We ran DFT-PBEsol on the (010) face of Mo1 O5 W1 (space group Amm2) (5.6 Å thick) and found that its γ$_{surf}$ is 0.78 J/m2. When the (0001) face of D019 WCo$_{3}$ (4.1 Å thick) is calculated with DFT-PBE, the γ$_{surf}$ is 2.59 J/m2. When the (11-20) face of Cu1 O3 Ta1 (space group R-3c) (7.8 Å thick) is calculated with PET-OMat-S (machine-learned potential), the γ$_{surf}$ is 0.86 J/m2. We ran DFT-PBE on the (001) surface of galena (PbS) (space group Fm-3m) (11.8 Å film) and found that its γ$_{surf}$ is 0.15 J/m2. We ran DFT (r2SCAN) on the (001) face of Co4 Ru1 (space group C2/m) (10.5 Å thick) (remark: doubtful: it includes the strain energy of another functional's geometry) and found that its γ$_{surf}$ is 2.75 J/m2. We ran DFT-PBE on the (001) surface of CsI3 (space group Pnma) (10.5 Å film) and found that its γ$_{surf}$ is 0.06 J/m2. We ran DFT-PBEsol on the (100) face of Hg1 Mg2 Se1 Te2 (space group Imm2) (4.5 Å thick) and found that its γ$_{surf}$ is 0.26 J/m2. When the (11-20) face of Pb1 S1 Se1 Sn1 (space group R3m) (4.2 Å thick) is calculated with DFT (LDA) (remark: doubtful: it includes the strain energy of another functional's geometry), the γ$_{surf}$ is 0.31 J/m2. When the (110) face of Co2 Rh2 Ru1 (space group I4/mmm) (3.7 Å thick) is calculated with DFT-PBEsol, the γ$_{surf}$ is 2.85 J/m2. We ran revPBE on the (111) face of damiaoite (PtIn$_{2}$) (14.9 Å thick) (remark: doubtful: it includes the strain energy of another functional's geometry) and found that its γ$_{surf}$ is 0.61 J/m2. We ran vdW-DF2 on the (001) face of orthorhombic Bi$_{2}$Se$_{3}$ (space group Pnma) (11.4 Å thick) (remark: doubtful: it includes the strain energy of another functional's geometry) and found that its γ$_{surf}$ is 0.26 J/m2. We ran DFT-PBE on the (110) surface of PtInGa (space group F-43m) (6.6 Å film) and found that its γ$_{surf}$ is 0.81 J/m2.